DFT results

Task: estimate the RPBE//rev-vdW-DF2 result for the dissociation of adsorbed MoOCl<sub>2</sub> into adsorbed MoOCl and Cl on Mo/Si-terminated tetragonal MoSi<sub>2</sub>(110) (remark: the saddle has no imaginary mode on a rigid slab; the top lies below the separated reactants or products).
Answer: activation barrier from the adsorbed reactant -0.05 eV

Q: What does RPBE//rev-vdW-DF2 give for cyclo[C(C(CH<sub>3</sub>)<sub>2</sub>)CH(O)CHC(CH<sub>2</sub>)CHCH]* → cyclo[C(C(CH<sub>2</sub>)(CH<sub>3</sub>))CH(O)CHC(CH<sub>2</sub>)CHCH]* + H* on Ru(0001)?
A: The activation barrier from the adsorbed reactant is 0.11 eV.